Relaxed structures from a DFT study of Nb on Si's site at the Si core of the Lomer edge dislocation in SiC (F-43m)

They can include metastable forms and reference structures, such as a clean host or a free molecule. Learned potentials proposed many of the starting structures, and made any amorphous part.

The defect in the dipole's cell (C280NbSi279, charge -1, net moment 0.1 μB), relaxed in r2SCAN:
560
Lattice="15.3561 -15.482 -1.5404 15.3562 15.482 1.5401 0 0 12.3218" pbc="T T T"
Si 15.306 -13.824 0
C 13.912 -12.653 0.001
C 16.96 -12.728 0.001
Si 15.748 -9.397 0
Si 18.83 -9.445 0.001
Si 12.737 -9.318 0
Si 9.729 -9.206 0.001
C 20.436 -8.362 -0.002
C 14.276 -8.263 0
C 17.314 -8.307 0
C 8.188 -8.193 0.001
C 11.27 -8.206 0
Si 6.647 -5.159 0.001
Si 9.725 -5.156 0
Si 12.733 -5.065 -0.001
Si 15.734 -4.988 0
Si 18.823 -4.952 0.001
Si 21.966 -4.886 0.001
Si 25.117 -4.884 0.001
C 8.184 -4.172 0
C 5.172 -4.061 0.003
C 11.193 -4.05 -0.002
C 14.165 -3.904 0
C 17.218 -3.862 0
C 20.341 -3.795 0.001
C 26.743 -3.792 0.001
C 23.541 -3.696 0.001
Si 7.001 -1.046 -0.001
Si 9.329 -1.014 -0.007
Si 4.137 -0.707 0.016
Si 12.203 -0.669 0
Si 1.107 -0.592 0.002
Si 15.256 -0.582 0
Si 18.358 -0.519 0.001
Si 28.722 -0.519 0.001
Si 21.55 -0.37 0.001
Si 25.53 -0.369 0.001
C 5.788 0.314 0.099
C 15.061 -14.909 1.541
Si 14.072 -11.564 1.541
Si 17.12 -11.633 1.541
C 18.756 -10.56 1.542
C 15.662 -10.49 1.541
C 12.676 -10.373 1.541
Si 8.188 -7.181 1.541
Si 11.272 -7.184 1.54
Si 14.287 -7.193 1.54
Si 17.326 -7.193 1.541
Si 20.437 -7.208 1.54
Si 23.544 -7.209 1.541
C 6.641 -6.175 1.541
C 9.734 -6.173 1.54
C 12.776 -6.114 1.539
C 15.788 -6.082 1.54
C 18.869 -6.08 1.54
C 21.989 -6.041 1.541
Si 8.189 -3.17 1.541
Si 5.243 -3.02 1.544
Si 11.122 -3.005 1.537
Si 14.043 -2.818 1.54
Si 17.099 -2.759 1.541
Si 20.256 -2.668 1.542
Si 26.825 -2.668 1.541
Si 23.538 -2.539 1.541
C 6.769 -2.054 1.549
C 9.597 -2.033 1.533
C 12.448 -1.754 1.539
C 15.47 -1.671 1.54
C 18.564 -1.614 1.541
C 28.52 -1.614 1.541
C 21.773 -1.483 1.541
C 25.31 -1.482 1.541
Si 10.154 1.44 1.538
Si 3.031 1.588 1.54
Si 13.336 1.599 1.539
Si 16.421 1.661 1.54
Si 19.438 1.756 1.541
Si 27.645 1.757 1.54
Si 22.254 2.083 1.541
Si 24.832 2.085 1.541
C 8.214 2.413 1.532
C 4.758 2.656 1.549
C 11.608 2.66 1.538
C 14.77 2.759 1.539
C 17.819 2.83 1.54
C 20.702 3.047 1.541
C 26.385 3.049 1.54
C 23.543 3.321 1.541
Si 6.63 5.935 1.538
Si 9.77 5.957 1.546
Si 12.91 6.044 1.542
Si 15.986 6.085 1.54
Si 18.994 6.162 1.541
Si 22.002 6.275 1.541
C 8.192 7.107 1.54
C 11.309 7.138 1.544
C 14.422 7.181 1.541
C 17.457 7.218 1.541
C 20.462 7.276 1.541
Si 18.99 10.408 1.542
Si 12.906 10.532 1.541
Si 15.992 10.489 1.541
C 14.51 11.619 1.541
C 17.557 11.569 1.542
C 3.906 -1.78 1.553
Si 6.182 1.42 1.569
Si 15.31 -13.822 3.081
C 13.914 -12.653 3.081
C 16.965 -12.727 3.081
Si 15.747 -9.396 3.081
Si 18.826 -9.442 3.081
Si 12.737 -9.318 3.081
Si 9.729 -9.206 3.081
C 20.433 -8.358 3.081
C 14.275 -8.263 3.081
C 17.312 -8.305 3.081
C 8.188 -8.193 3.081
C 11.27 -8.205 3.08
Si 6.65 -5.16 3.081
Si 9.728 -5.158 3.08
Si 12.735 -5.066 3.08
Si 15.734 -4.988 3.081
Si 18.824 -4.953 3.082
Si 21.965 -4.886 3.081
Si 25.117 -4.884 3.081
C 8.189 -4.174 3.081
C 5.176 -4.062 3.083
C 11.195 -4.051 3.078
C 14.166 -3.905 3.081
C 17.218 -3.863 3.081
C 20.341 -3.795 3.082
C 26.744 -3.792 3.081
C 23.541 -3.696 3.081
Si 7.035 -1.038 3.085
Si 9.337 -1.03 3.08
Si 4.165 -0.688 3.084
Si 12.203 -0.673 3.08
Si 1.117 -0.589 3.081
Si 15.255 -0.583 3.081
Si 18.357 -0.519 3.081
Si 28.726 -0.519 3.081
Si 21.549 -0.37 3.082
Si 25.532 -0.368 3.081
C 5.886 0.371 3.103
C 10.484 0.38 3.079
C 2.791 0.509 3.082
C 13.583 0.517 3.079
C 16.669 0.576 3.08
C 19.763 0.672 3.081
C 27.323 0.673 3.081
C 22.725 1.066 3.082
C 24.362 1.068 3.081
Si 8.192 3.578 3.078
Si 4.902 3.765 3.085
Si 11.473 3.765 3.079
Si 14.611 3.851 3.079
Si 17.658 3.916 3.08
Si 20.609 4.098 3.081
Si 26.477 4.1 3.081
Si 23.543 4.286 3.081
C 6.596 4.777 3.079
C 9.784 4.785 3.08
C 12.975 4.924 3.079
C 16.069 4.994 3.08
C 19.055 5.108 3.081
C 22.014 5.27 3.081
C 25.073 5.27 3.081
Si 11.298 8.283 3.083
Si 14.405 8.29 3.081
Si 17.442 8.285 3.081
Si 20.459 8.296 3.081
C 9.742 9.444 3.081
C 12.864 9.409 3.082
C 15.941 9.398 3.082
C 18.952 9.362 3.082
Si 17.675 12.648 3.087
Si 14.626 12.72 3.082
C 16.255 13.804 3.083
C 15.061 -14.909 4.621
Si 14.072 -11.564 4.621
Si 17.12 -11.633 4.622
C 18.756 -10.561 4.62
C 15.662 -10.49 4.621
C 12.676 -10.373 4.621
Si 8.189 -7.181 4.621
Si 11.273 -7.184 4.621
Si 14.287 -7.193 4.621
Si 17.326 -7.193 4.622
Si 20.437 -7.208 4.622
Si 23.544 -7.209 4.621
C 6.642 -6.175 4.621
C 9.736 -6.173 4.621
C 12.776 -6.114 4.621
C 15.789 -6.082 4.622
C 18.869 -6.08 4.622
C 21.989 -6.041 4.622
Si 8.189 -3.171 4.621
Si 5.248 -3.019 4.621
Si 11.126 -3.009 4.621
Si 14.044 -2.819 4.621
Si 17.099 -2.759 4.622
Si 20.256 -2.669 4.622
Si 26.826 -2.668 4.621
Si 23.539 -2.539 4.622
C 6.769 -2.051 4.621
C 9.603 -2.042 4.62
C 3.922 -1.768 4.621
C 12.449 -1.756 4.62
C 15.47 -1.671 4.621
C 18.564 -1.614 4.621
C 28.523 -1.613 4.621
C 21.773 -1.483 4.622
C 25.311 -1.482 4.621
Si 6.233 1.438 4.621
Si 10.148 1.438 4.62
Si 3.044 1.595 4.621
Si 13.332 1.599 4.62
Si 16.419 1.661 4.62
Si 19.438 1.756 4.621
Si 27.647 1.757 4.621
Si 22.254 2.083 4.622
Si 24.832 2.085 4.621
C 8.189 2.41 4.62
C 4.776 2.655 4.622
C 11.601 2.658 4.619
C 14.766 2.759 4.619
C 17.817 2.83 4.62
C 20.702 3.047 4.622
C 26.386 3.049 4.621
C 23.543 3.321 4.622
Si 6.624 5.941 4.621
Si 9.756 5.945 4.62
Si 12.904 6.04 4.62
Si 15.983 6.084 4.62
Si 18.994 6.162 4.621
Si 22.003 6.275 4.621
C 8.188 7.107 4.621
C 11.301 7.131 4.62
C 14.418 7.178 4.62
C 17.455 7.217 4.621
C 20.462 7.275 4.621
Si 18.993 10.407 4.622
Si 12.907 10.533 4.621
Si 15.993 10.488 4.622
C 14.512 11.62 4.622
C 17.559 11.567 4.625
C 5.886 0.371 6.139
Si 15.306 -13.824 6.162
C 13.912 -12.653 6.161
C 16.96 -12.728 6.161
Si 15.748 -9.397 6.162
Si 18.83 -9.445 6.162
Si 12.737 -9.318 6.161
Si 9.729 -9.206 6.162
C 20.436 -8.362 6.164
C 14.276 -8.263 6.162
C 17.314 -8.307 6.162
C 8.188 -8.193 6.162
C 11.27 -8.205 6.162
Si 6.651 -5.16 6.161
Si 9.728 -5.158 6.161
Si 12.735 -5.066 6.162
Si 15.734 -4.988 6.162
Si 18.824 -4.953 6.162
Si 21.966 -4.886 6.162
Si 25.117 -4.884 6.161
C 8.189 -4.175 6.161
C 5.177 -4.062 6.16
C 11.195 -4.051 6.163
C 14.166 -3.905 6.162
C 17.218 -3.862 6.162
C 20.341 -3.795 6.162
C 26.744 -3.792 6.161
C 23.542 -3.696 6.162
Si 7.035 -1.038 6.156
Si 9.337 -1.03 6.161
Si 4.165 -0.688 6.158
Si 12.203 -0.673 6.161
Si 1.117 -0.589 6.162
Si 15.255 -0.583 6.161
Si 18.358 -0.519 6.162
Si 28.726 -0.519 6.161
Si 21.549 -0.369 6.162
Si 25.532 -0.368 6.162
C 10.484 0.38 6.16
C 2.791 0.509 6.161
C 13.582 0.517 6.16
C 16.669 0.576 6.16
C 19.763 0.672 6.161
C 27.324 0.673 6.161
C 22.725 1.066 6.162
C 24.362 1.068 6.162
Si 8.193 3.578 6.163
Si 4.902 3.764 6.159
Si 11.473 3.765 6.16
Si 14.611 3.851 6.16
Si 17.658 3.916 6.161
Si 20.609 4.098 6.162
Si 26.478 4.1 6.161
Si 23.543 4.286 6.162
C 6.596 4.777 6.163
C 9.784 4.785 6.16
C 12.975 4.924 6.159
C 16.069 4.994 6.16
C 19.055 5.108 6.161
C 22.014 5.27 6.162
C 25.073 5.27 6.161
Si 11.298 8.283 6.158
Si 14.404 8.289 6.159
Si 17.443 8.284 6.161
Si 20.46 8.295 6.161
C 9.742 9.444 6.161
C 12.864 9.409 6.159
C 15.941 9.396 6.16
C 18.953 9.362 6.161
Si 14.629 12.721 6.161
Si 17.683 12.653 6.161
C 16.261 13.807 6.161
C 15.053 -14.911 7.701
Si 14.071 -11.565 7.702
Si 17.118 -11.639 7.704
C 18.76 -10.566 7.702
C 15.663 -10.491 7.702
C 12.676 -10.373 7.702
Si 8.188 -7.181 7.702
Si 11.273 -7.184 7.702
Si 14.287 -7.193 7.702
Si 17.327 -7.193 7.703
Si 20.439 -7.208 7.703
Si 23.546 -7.21 7.701
C 6.641 -6.174 7.702
C 9.734 -6.173 7.702
C 12.777 -6.114 7.702
C 15.789 -6.083 7.702
C 18.87 -6.08 7.702
C 21.99 -6.041 7.702
Si 8.19 -3.171 7.701
Si 5.243 -3.02 7.698
Si 11.122 -3.005 7.704
Si 14.044 -2.818 7.702
Si 17.099 -2.759 7.702
Si 20.256 -2.669 7.703
Si 26.825 -2.669 7.701
Si 23.539 -2.539 7.702
C 6.77 -2.054 7.693
C 9.597 -2.034 7.707
C 3.907 -1.78 7.689
C 12.448 -1.754 7.702
C 15.47 -1.671 7.701
C 18.564 -1.614 7.702
C 28.52 -1.614 7.701
C 21.773 -1.483 7.702
C 25.31 -1.482 7.702
Si 6.185 1.421 7.673
Si 10.154 1.44 7.702
Si 3.031 1.588 7.703
Si 13.336 1.599 7.701
Si 16.421 1.661 7.701
Si 19.439 1.756 7.702
Si 27.645 1.757 7.702
Si 22.254 2.083 7.702
Si 24.832 2.085 7.702
C 8.214 2.413 7.708
C 4.759 2.656 7.694
C 11.608 2.66 7.7
C 14.77 2.759 7.7
C 17.819 2.83 7.701
C 20.702 3.047 7.702
C 26.385 3.049 7.701
C 23.543 3.321 7.702
Si 6.63 5.935 7.704
Si 9.769 5.958 7.694
Si 12.91 6.043 7.698
Si 15.986 6.085 7.7
Si 18.995 6.162 7.701
Si 22.003 6.275 7.702
C 8.192 7.107 7.701
C 11.309 7.138 7.696
C 14.422 7.18 7.699
C 17.457 7.218 7.701
C 20.462 7.275 7.702
Si 18.993 10.407 7.701
Si 12.907 10.532 7.7
Si 15.993 10.488 7.699
C 14.512 11.619 7.7
C 17.559 11.567 7.698
C 5.791 0.314 9.143
Si 15.299 -13.825 9.242
C 13.906 -12.654 9.242
C 16.946 -12.736 9.242
Si 15.748 -9.397 9.242
Si 18.832 -9.447 9.242
Si 12.737 -9.318 9.242
Si 9.729 -9.206 9.242
C 20.438 -8.362 9.242
C 14.276 -8.264 9.242
C 17.316 -8.308 9.242
C 8.188 -8.193 9.242
C 11.27 -8.206 9.242
Si 6.647 -5.159 9.242
Si 9.725 -5.156 9.242
Si 12.734 -5.065 9.242
Si 15.734 -4.988 9.242
Si 18.824 -4.952 9.242
Si 21.966 -4.886 9.242
Si 25.118 -4.884 9.241
C 8.185 -4.172 9.242
C 5.172 -4.061 9.239
C 11.193 -4.05 9.243
C 14.165 -3.904 9.242
C 17.218 -3.862 9.242
C 20.341 -3.795 9.242
C 26.744 -3.792 9.241
C 23.542 -3.696 9.242
Si 7.003 -1.046 9.243
Si 9.329 -1.014 9.247
Si 4.138 -0.707 9.227
Si 12.203 -0.669 9.241
Si 1.107 -0.592 9.241
Si 15.256 -0.582 9.241
Si 18.358 -0.519 9.242
Si 28.722 -0.52 9.241
Si 21.55 -0.37 9.242
Si 25.53 -0.369 9.242
C 10.491 0.387 9.245
C 2.771 0.498 9.239
C 13.587 0.517 9.241
C 16.672 0.575 9.241
C 19.764 0.671 9.241
C 27.32 0.672 9.242
C 22.724 1.066 9.242
C 24.361 1.068 9.242
Si 8.272 3.599 9.242
Si 4.907 3.75 9.24
Si 11.498 3.77 9.239
Si 14.621 3.852 9.241
Si 17.662 3.917 9.241
Si 20.61 4.098 9.242
Si 26.477 4.1 9.242
Si 23.543 4.286 9.242
C 9.819 4.814 9.229
C 12.99 4.931 9.238
C 16.076 4.996 9.24
C 19.058 5.109 9.242
C 22.015 5.27 9.242
C 25.073 5.27 9.242
Si 11.3 8.283 9.239
Si 14.406 8.29 9.24
Si 17.443 8.285 9.241
Si 20.459 8.296 9.242
C 9.744 9.444 9.241
C 12.865 9.409 9.24
C 15.942 9.398 9.241
C 18.953 9.362 9.241
Si 17.676 12.648 9.236
Si 14.626 12.72 9.241
C 16.255 13.804 9.24
C 6.615 4.762 9.25
C 15.052 -14.911 10.783
Si 14.071 -11.565 10.782
Si 17.118 -11.639 10.779
C 18.76 -10.566 10.782
C 15.663 -10.491 10.782
C 12.676 -10.373 10.782
Si 8.187 -7.181 10.782
Si 11.272 -7.184 10.782
Si 14.287 -7.193 10.782
Si 17.327 -7.193 10.782
Si 20.438 -7.208 10.781
Si 23.546 -7.209 10.782
C 6.64 -6.174 10.782
C 9.733 -6.173 10.782
C 12.776 -6.114 10.782
C 15.789 -6.083 10.782
C 18.87 -6.08 10.782
C 21.99 -6.041 10.782
Si 8.18 -3.168 10.782
Si 5.232 -3.025 10.782
Si 11.118 -3.003 10.782
Si 14.042 -2.817 10.782
Si 17.099 -2.758 10.782
Si 20.256 -2.668 10.783
Si 26.824 -2.669 10.782
Si 23.538 -2.539 10.782
C 6.751 -2.055 10.782
C 9.59 -2.033 10.782
C 3.906 -1.774 10.782
C 12.445 -1.753 10.781
C 15.469 -1.671 10.782
C 18.564 -1.614 10.782
C 28.518 -1.615 10.782
C 21.773 -1.483 10.783
C 25.309 -1.482 10.782
Nb 6.447 1.459 10.781
Si 10.204 1.482 10.781
Si 3.017 1.576 10.783
Si 13.353 1.606 10.781
Si 16.427 1.662 10.781
Si 19.441 1.756 10.782
Si 27.642 1.757 10.782
Si 22.254 2.083 10.783
Si 24.831 2.085 10.782
C 8.459 2.478 10.781
C 4.701 2.632 10.783
C 11.662 2.666 10.78
C 14.786 2.76 10.78
C 17.824 2.83 10.781
C 20.704 3.047 10.783
C 26.383 3.049 10.782
C 23.543 3.321 10.782
Si 6.633 5.935 10.782
Si 9.774 5.958 10.781
Si 12.914 6.044 10.781
Si 15.988 6.085 10.781
Si 18.995 6.162 10.782
Si 22.003 6.275 10.782
C 8.195 7.107 10.782
C 11.312 7.138 10.781
C 14.424 7.181 10.781
C 17.458 7.219 10.782
C 20.462 7.276 10.782
Si 18.991 10.408 10.781
Si 12.906 10.532 10.781
Si 15.993 10.489 10.781
C 14.51 11.619 10.781
C 17.558 11.569 10.78
C 10.491 0.387 12.317
C 2.77 0.498 12.326
C 13.587 0.517 12.32
C 16.672 0.575 12.321
C 19.764 0.671 12.322
C 27.32 0.672 12.322
C 22.724 1.066 12.323
C 24.361 1.068 12.322
Si 8.272 3.599 12.32
Si 4.906 3.75 12.325
Si 11.499 3.77 12.321
Si 14.621 3.852 12.321
Si 17.662 3.917 12.321
Si 20.61 4.098 12.323
Si 26.477 4.1 12.322
Si 23.543 4.286 12.323
C 6.615 4.762 12.313
C 9.82 4.814 12.333
C 12.99 4.931 12.323
C 16.076 4.996 12.322
C 19.058 5.109 12.322
C 22.014 5.27 12.323
C 25.073 5.27 12.322
Si 11.3 8.283 12.323
Si 14.406 8.29 12.322
Si 17.443 8.286 12.322
Si 20.458 8.296 12.323
C 9.743 9.445 12.322
C 12.865 9.409 12.322
C 15.942 9.399 12.322
C 18.952 9.364 12.322
Si 14.625 12.719 12.322
Si 17.674 12.65 12.322
C 16.251 13.804 12.322
